Calculated properties

TaFe₂As₃ (I4/mmm, #139) by r2SCAN+rVV10 (remark: the magnetic order is undecided) → magnetization M 0.88 Bohr magnetons per atom
MoGa₂Si (I4̄, #82) by DFT-r2SCAN → magnetization M 0.00 Bohr magnetons per atom
Mn₂Rh₄SnGe (P4/mmm, #123) by DFT-r2SCAN → magnetization M 1.26 Bohr magnetons per atom
Ti2ReIr (Cmcm) by DFT-r2SCAN → magnetization M 0.00 Bohr magnetons per atom